When Ho3AlN (Pm-3m) is calculated with DFT (r2SCAN), the ΔE_f is -1.09 eV per atom.
When Na2AgP (Cmcm) is calculated with r2SCAN+rVV10, the ΔE_f is -0.41 eV per atom.
When M-type LuTaO4 (C2/c) is calculated with DFT (r2SCAN), the ΔE_f is -3.52 eV per atom.
When RbCu4S3 (P4/mmm) is calculated with DFT (r2SCAN), the ΔE_f is -0.52 eV per atom.
We ran DFT (r2SCAN) on Zr8H (P3m1) (treated as non-magnetic) and found that its ΔE_f is -0.05 eV per atom.
In experiments on SnF2 (monoclinic, C2/c), the formation enthalpy is -649 kJ/mol. When γ-SnF2 is calculated with HSE06+D3, the ΔE_f is -2.29 eV per atom.
We ran r2SCAN+U on güggenite (Cu2MgO3) and found that its ΔE_f is -1.54 eV per atom.
When Zn8CrTi7N16 (P1) is calculated with r2SCANh, the ΔE_f is -1.00 eV per atom.
When In2Ti2O7 (C2/m) is calculated with DFT (r2SCAN), the ΔE_f is -2.63 eV per atom.
We ran DFT (r2SCAN) on CeIr3 (R-3m) and found that its ΔE_f is -0.66 eV per atom.
When BaCaSn2 (Cmcm) is calculated with DFT (r2SCAN), the ΔE_f is -0.76 eV per atom.
When Cd2Ge2SbAs3 (C2) is calculated with r2SCAN+rVV10, the ΔE_f is -0.08 eV per atom.